{"compound": "AlCTi2", "space_group": "P6_3/mmc, hexagonal", "system": "Ru diffusing by the vacancy mechanism, substituting for Al, as a complex with a vacant Al site", "method": "RPBE on r2SCAN geometries", "remark": "the same calculation in r2SCAN missed its lab check; a lower path may be missing; diffusion in real samples may be far faster", "diffusion activation energy at the equilibrium vacancy concentration, bulk Al reference [eV]": 3.31}
{"compound": "adsorbed layer of Mo atoms on Si-terminated tetragonal MoSi2(112)", "system": "surface cell area 1.24 nm²", "method": "rev-vdW-DF2", "remark": "not checked against measurements; at best metastable in rev-vdW-DF2; lies above a mixture of thinner and denser layers in rev-vdW-DF2; may be far too high, as forms that rebuild the surface were set aside", "E_form per adsorbate (mean, 11.3 nm⁻², μ_Mo = bulk Mo) [eV]": 0.66}
{"compound": "bare Ru(0001) surface", "system": "reaction Ta(NtBu)(NMe2)3 → Ta(NtBu)(NMe2)2* + NMe2* (Ta(NtBu)(NMe2)3 = (tert-butylimido)tris(dimethylamido)tantalum), 1.01 nm² supercell", "method": "rev-vdW-DF2//r2SCAN+rVV10", "remark": "r2SCAN+rVV10 missed its lab check on barriers; crowded by its periodic images", "Ea from the adsorbed state [eV]": 0.37, "transition-state energy relative to the separated reactants [eV]": -2.91}
{"compound": "rutile-phase TiO2 containing 2 In and 1 W in place of Ti atoms per 8 formula units", "system": "most stable arrangement identified, unstressed, Imm2 (No. 44)", "method": "r2SCAN+rVV10", "remark": "not checked against measurements", "calculated VBM–CBM gap [eV]": 2.59}
{"compound": "polar Pca2₁ Hf0.5Zr0.5O2 containing Sc on 6.25% of cation sites together with compensating O-site vacancies on 1.56% of O sites", "system": "epitaxial constraint: polar phase (111), biaxial strain +3%, orientation of lowest energy for this phase, 1 SQS, Hf15Zr15Sc2O63", "method": "r2SCAN+rVV10", "Bader charge of Sc (average) [e]": 2.12, "Bader charge of Hf (average) [e]": 2.73, "Bader charge of Zr (average) [e]": 2.69, "Bader charge of O (average) [e]": -1.36}
{"compound": "amorphous In-Zn-O with In:Zn = 5:1", "system": "O atom (bonded to 3 In; 3.81 Å from the defect) at an O vacancy holding one H (charge +1; as H on metal; the missing O was bonded to 4 In; nearest metals In at 2.2 Å, In at 2.3 Å, In at 2.5 Å, In at 2.7 Å and Zn at 2.9 Å)", "method": "r2SCAN meta-GGA", "remark": "not checked against measurements; a learned potential made the glass; without the cell's charged background, about 0.2 eV higher per unit of positive charge; with the core hole its sign may differ", "initial-state O 1s core-level shift (CLS) from the mean O binding energy in the defect-free film [eV]": 0.05, "defect-induced initial-state shift in the O 1s binding energy of the same atom [eV]": 0.06}
{"compound": "wurtzite-structure (B4) CoO(0001) with 5.7 bridging OH per nm², standing in for the native oxide of cobalt", "system": "reaction aniline → NHPh* + H* (by N-H scission), 1.40 nm² supercell", "method": "r2SCAN+rVV10", "net Bader charge of the reacting Co atom at the TS [e]": 1.24, "net Bader charge of the reacting O atom at the TS [e]": -1.21, "net Bader charge of the reacting N atom at the TS [e]": -1.22, "net Bader charge of the reacting H atom at the TS [e]": 0.65}
{"compound": "gas-phase reaction Al(CH3CH(CH3)O)(C2H5)2 → Al(C2H5)2(CH3) + CH3CHO", "method": "r2SCAN-D4//PBE0-D3(BJ)", "remark": "not checked against measurements", "ΔH_298K of reaction [kJ mol⁻¹]": 178.3}
{"compound": "AlMe3 adsorbed on hydroxylated anatase TiO2(001), with 4.7 terminal OH per nm²", "system": "molecularly adsorbed at 0.78 per nm²", "method": "RPBE-D3//r2SCAN+rVV10", "remark": "not checked against measurements; the real surface's reconstruction is left out; counts from the monomer, though the vapour can be largely dimers; at best metastable, as a reacted form is lower in r2SCAN+rVV10", "adsorption energy (negative if bound) [eV]": -1.17}
{"compound": "amorphous InGaZnO4 of low density (5.24 g/cm³)", "system": "Ga atom (bonded to 4 O; 2.92 Å from the defect) at interstitial H (charge +1; as a hydroxyl; nearest metals Ga at 2.5 Å, Ga at 2.6 Å, Zn at 2.6 Å, In at 2.7 Å and Ga at 2.9 Å)", "method": "r2SCAN meta-GGA", "remark": "such values missed their lab check; a learned potential made the glass", "nuclear quadrupole coupling constant C_Q of ⁷¹Ga [MHz]": 17.2, "electric-field-gradient (EFG) asymmetry η": 0.16}
{"compound": "AlIr", "space_group": "Pm-3m, cubic", "system": "free-standing (111) nanofilm (thickness 1.82 nm), 21 atomic layers thick, Al-terminated top and bottom, current in the [1-21] direction at 300 K", "method": "PBEsol on rescaled r2SCAN geometries", "remark": "not checked against measurements", "ballistic conductance normalised to width [G₀/nm]": 9.04, "specific ballistic conductance Gb/A [×10¹⁵ S/m²]": 0.386, "ballistic G/A as a fraction of the bulk value": 1.19, "ratio of electrical conductivity to that of the bulk for a common constant relaxation time": 0.955}
{"compound": "gas-phase dissociative ionization e⁻ + InH2(OMe) → InH2 + OCH3⁺ (rearranged) + 2 e⁻", "method": "CCSD(T)//ωB97X-D3(BJ)", "remark": "not checked against measurements", "Eth (thermochemical, 0 K) [eV]": 10.57}